Cd2V2O7 (space group C2/m) was studied in PBEsol (remark: doubtful: it includes the strain energy of another functional's geometry), where its formation enthalpy equals -2.0 eV per atom.
Sb replacing Sn (site 2 of 2) in Bi$_{2}$Sn$_{4}$Se$_{7}$ (space group #12) (12.5% Sb) was studied in LDA, where its DOS within ~0.4 eV of E$_{F}$ equals 0.186 states/eV per atom.
Within PBE, NiPt$_{2}$Fe (space group #12) is found to have a lattice constant a of 5.466 angstrom, a unit cell dimension b of 5.466 angstrom, a c of 3.681 angstrom, a mass per unit volume of 15.24 g cm⁻³, a mean nearest-neighbor separation of 2.668 angstrom and an average distance d$_{avg}$ from Ni to the 12 nearest atoms of 2.690 angstrom. When NiPt2Fe (ferronickelplatinum, P4/mmm) is measured, the density is 15.39 g/cm³.
Sb replacing Cd (site 2 of 5) in Cd$_{5}$MgSe$_{5}$Te (space group #8) (1 in 15) was studied in PBEsol (remark: doubtful), where its ΔE$_{sub}$ equals 2.3 eV.
Within PBE, the neutral Ge vacancy (site 1 of 4) in ordered Ge$_{0.8}$Si$_{0.2}$ (space group #12) (30-atom cell) is found to have an avg. 1NN radial relaxation around the defect (+ outward, − inward) of -0.295 angstrom and a maximum change in position of a host atom of 0.371 angstrom.
Sc2AlN3 (space group Cmc21) was studied in revPBE, where its theoretical band gap equals 1.0 eV.
Within PBE+D3(BJ), the neutral Al vacancy in AlP (space group #119) (under -2% of biaxial strain in the (001) plane, 32-atom cell, Al-rich) (remark: doubtful: it includes the strain energy of another functional's geometry) is found to have an E$_{f}$ of 5.2 eV.
Within PBE+D3(BJ), a neutral F interstitial in ordered Ge$_{0.5}$Si$_{0.5}$O$_{2}$ (space group #20) (24-atom cell) is found to have a total spin moment m$_{s}$ of the cell of 1 μB and a max. atomic spin moment m$_{s}$ of 0.592 μB.